Simulation summary

1. decomposition of SiBr₃Cl* to SiBr₂Cl* and Br* on the Sc/Si-terminated (010) surface of ScSi indexed with c < a < b: r2SCAN+rVV10//rev-vdW-DF2 (remark: the same calculation in rev-vdW-DF2 missed its lab check; it probably has a faster way to split; the saddle is mainly another motion than the bond's breaking) reaction barrier measured from the adsorbed reactant 0.00 eV, Ea,app (from the gas-phase reactant) -3.13 eV
2. dissociation of adsorbed SiCl₂N(CH₃)₂ into adsorbed SiClN(CH₃)₂ and Cl on the Co/Si-terminated CoSi₂(110) surface: r2SCAN+rVV10//rev-vdW-DF2 (remark: the same calculation in rev-vdW-DF2 missed its lab check) reaction barrier measured from the adsorbed reactant 0.38 eV
3. SiI₂N(CH₃)₂* → N(CH₃)₂* + SiI₂* on the Mo/Si-terminated tetragonal MoSi₂(110) surface: rev-vdW-DF2 (remark: this method missed its lab check; an adsorbate has partly split; the barrier may be far too high, as the path may not begin at the reactant's lowest pose) reaction barrier measured from the adsorbed reactant 1.23 eV
4. *NH₂ → *NH + *H over Rh(100): optB88-vdW//rev-vdW-DF2 (remark: the same calculation in rev-vdW-DF2 missed its lab check) reaction barrier measured from the adsorbed reactant 1.18 eV